{"formula": "cubic Cs2PtKr", "sg": "Fm-3m, No. 225", "xc": "r2SCAN+rVV10", "bulk modulus [GPa]": 18}
{"formula": "NbCoPd2", "sg": "I4/mmm", "xc": "r2SCAN", "cell volume per atom [A^3/atom]": 14.6}